Computed values

Pt12Si5 (P4/n, No. 85) / r²SCAN / shear modulus μ: 45.8 GPa / Young's modulus of elasticity: 128 GPa
Fe5Co6Al (Immm) / r²SCAN / shear modulus μ: 122 GPa / Young's modulus of elasticity: 304 GPa
K2B12H12 (Fm-3) / r²SCAN / shear modulus μ: 6 GPa / Young's modulus of elasticity: 15 GPa
anti-K2NiF4-type Ca4Sb2O / r2SCAN+rVV10 / shear modulus μ: 38 GPa / Young's modulus of elasticity: 93 GPa